tetragonal K2CoPdF6 (space group P4/mmm) was studied in GGA-PBEsol, where its largest atomic spin magnetic moment equals 2.504 μ_B.
orthorhombic HoCr2Al10 (space group Cmcm) was studied in GGA-PBE, where its average volume per atom equals 16.5 Å3/atom.
Within PET-OMat-S (machine-learned potential), trigonal ordered ZnSe0.5Te0.5 (space group P3m1) (remark: without LO-TO splitting) is found to have a top zone-centre optical mode of 197 cm^-1.
Measurements on Ge (diamond, Fd-3m) find a highest zone-centre phonon of 300.7 cm⁻¹ (single crystal, 298 K, Raman scattering). 4H-Ge (space group P63/mmc) was studied in DFT-LDA (remark: without LO-TO splitting), where its top zone-centre optical mode equals 292 cm^-1.
orthorhombic La2Ru6InSi3 (space group Pmm2) (+3% axial strain in the [001] direction) was studied in GGA-PBEsol, where its average volume per atom equals 17.5 Å3/atom.
trigonal ordered Zn0.5Cd0.5Se (space group P3m1) was studied in r2SCAN meta-GGA, where its average volume per atom equals 25.7 Å3/atom.
orthorhombic Pt10GaAlP2 (space group Pmmm) was studied in SevenNet-0 (machine-learned potential), where its bulk elastic modulus equals 221 GPa.
Within optB88-vdW, trigonal SnHfS2Se2 (space group P3m1) is found to have an average volume per atom of 24.9 Å3/atom.
Within AM05, hexagonal MgCd2Se3 (space group P63mc) is found to have an average volume per atom of 28.4 Å3/atom.
Experimentally, unstrained ZnSe (wurtzite, P63mc) has a band gap of 2.8 eV. Within HSE06@PBE, wurtzite zinc monoselenide (+1% axial strain in the [0001] direction) is found to have a calculated E_gap of 2.36 eV.
orthorhombic ZrW (space group Cmmm) (in the unit cell of ZrTa) was studied in GGA-PBEsol, where its bulk elastic modulus equals 132 GPa.
cubic Zn3Mn (space group Pm-3m) (in the unit cell of Ni3Mn) was studied in GGA-PBEsol, where its average nearest-neighbor distance equals 2.478 Å and its Zn-site bond length averaged over the 12 nearest neighbours equals 2.478 Å.
Within GGA-PBEsol, monoclinic TaNbMoSi6 (space group P2) is found to have an average volume per atom of 14.0 Å3/atom.
Within GGA-PBEsol, trigonal cesium bismuth double molybdate (CsBiMo2O8) (space group P-3m1) is found to have a GH of 10.06 GPa, a Young's modulus E in the Hill approximation of 26.30 GPa, a C11 of 49.66 GPa, a C12 of 25.29 GPa and a C13 of 12.48 GPa.
orthorhombic hafnium germanate (HfGeO4) (space group Cmmm) ((001) plane strained biaxially by +3%) was studied in DFT-LDA (remark: without LO-TO splitting), where its top zone-centre optical mode equals 763 cm^-1.
Within GFN1-xTB (tight binding), In7AlN8 (space group Pm) (-0.5% biaxial strain in the (001) plane) is found to have an average volume per atom of 16.6 Å3/atom.
SiPBr (space group Ima2) (+1% uniaxial strain along [001]) was studied in DFT-LDA (remark: doubtful: it relaxed to a cell whose proportions differ from the given one's by over 8%), where its average volume per atom equals 24.5 Å3/atom.
Within WC, orthorhombic thallium cadmium triiodide (TlCdI3) (space group Cmcm) is found to have a calculated direct band gap of 2.055 eV.
Within PET-OMAD-S (machine-learned potential), hexagonal Si3Sb4 (space group P63/m) (-1.5% axial strain in the [1-100] direction) is found to have an average volume per atom of 31.1 Å3/atom.
Within r2SCAN meta-GGA, RuCu2Al6 (space group I4/mmm) (at 1.5 GPa) is found to have a cell parameter a of 4.045 Å, a c of 17.50 Å, a density ρ of 4.524 g/cm3, an average nearest-neighbor distance of 2.482 Å, a smallest first-neighbour distance of aluminum of 2.462 Å and a maximum first-shell bond length around aluminum of 2.520 Å.
Within DFT-LDA, trigonal ScGe2SbTe5 (space group P3m1) is found to have an average volume per atom of 27.8 Å3/atom.
cubic K2HgBiF6 (space group Fm-3m) was studied in GGA-PBEsol, where its total density of states (TDOS) at EF equals 0.321 states/eV per atom.
Within GGA-PBE, wurtzite GaP (space group P63mc) (remark: doubtful: it includes the strain energy of another functional's geometry) is found to have a relative energy vs. the sphalerite-type polymorph of 11.15 meV atom⁻¹.
Within LAK, trigonal Sn2Pb3Si3 (space group P3m1) is found to have a formation energy per atom of 0.42 eV atom⁻¹.